Si vacancy near the interface of SiO2 on 4H-SiC(11-20), interface 1, 2.3 Å inside the 4H-SiC by TASK (remark: one site in one model; shallow levels aren't counted; the defect moves or rebonds away from this site; a broken-symmetry spin state) => stable charge state q at EF = EV (4H-SiC) 2 e, thermodynamically stable charge state with the Fermi level at the 4H-SiC CBM -3 e